First-principles data

Compound & Symmetry & Method & 400–700 nm absorption cross section per volume of a sphere in water in the small-particle limit [μm²/μm³] & 700–1350 nm absorption cross section per volume of a sphere in water in the small-particle limit [μm²/μm³] \\
\hline
AlHf$_{3}$N$_{2}$ & P6$_{3}$/mmc, no. 194 & r2SCAN meta-GGA & 16 & 3.9 \\
Ca$_{2}$RuAl$_{3}$ & R$\bar{3}$m, no. 166 & r2SCAN meta-GGA & 19 & 6.8 \\
CeIr$_{3}$ & R$\bar{3}$m, no. 166 & r2SCAN meta-GGA & 11 & 2.7 \\
YScIrPd & F$\bar{4}$3m, no. 216 & r2SCAN meta-GGA & 24 & 5.6 \\
Rh2PtSn4 & C2/m & r2SCAN meta-GGA & 15 & 4.7 \\
HgIn$_{4}$SnS$_{8}$ & R3m, no. 160 & r2SCAN meta-GGA & 3.9 & 2.2 \\
SrGa2Sn4 & Cmmm & r2SCAN meta-GGA & 10 & 2.8 \\
Ca$_{2}$Ni$_{4}$PdAs$_{3}$ & P$\bar{4}$m2, no. 115 & r2SCAN meta-GGA & 25 & 7.3 \\
Sc2MgZr2 & P-3m1 & r2SCAN meta-GGA & 16 & 4.9 \\
BaZnIn$_{2}$Al & I$\bar{4}$m2, no. 119 & r2SCAN meta-GGA & 13 & 6.1 \\
Ti$_{3}$Ni$_{2}$Ir$_{2}$ & C2/m, no. 12 & r2SCAN meta-GGA & 8.9 & 3.4 \\
Ta$_{2}$NbCr & P4/mmm, no. 123 & r2SCAN meta-GGA & 12 & 4.7 \\